[DFT (r2SCAN)] WMo5BC3 [#38]: net magnetic moment μ = 0.00 μ_B/atom
[DFT (r2SCAN)] Mg2OsN4 [I-42d]: net magnetic moment μ = 0.00 μ_B/atom
[DFT (r2SCAN)] Fe4Rh3Ir [#229]: net magnetic moment μ = 2.19 μ_B/atom
[r²SCAN+rVV10] YMoI4Br2 [#5] (remark: the magnetic order is undecided): net magnetic moment μ = 0.38 μ_B/atom
[DFT (r2SCAN)] KCa2Tl [#225]: net magnetic moment μ = 0.00 μ_B/atom
[r²SCAN+rVV10] Cs2BiCl6 [I4/mmm]: net magnetic moment μ = 0.00 μ_B/atom
[DFT (r2SCAN)] Zr3Ru3As4 [I-43d]: net magnetic moment μ = 0.00 μ_B/atom
[HSEsol] Rb2AuSb [Cmcm]: net magnetic moment μ = 0.00 μ_B/atom
[DFT (r2SCAN)] CuVSe2 [#122]: net magnetic moment μ = 0.50 μ_B/atom
[r²SCAN+U] Li5Mn3O8 [#10] (remark: the magnetic order is undecided): net magnetic moment μ = 0.62 μ_B/atom
[DFT (r2SCAN)] Cu3MnTe4 [P-43m] (remark: the magnetic order is undecided): net magnetic moment μ = 0.34 μ_B/atom
[optB86b-vdW] PdSi2S5 [#8]: net magnetic moment μ = 0.00 μ_B/atom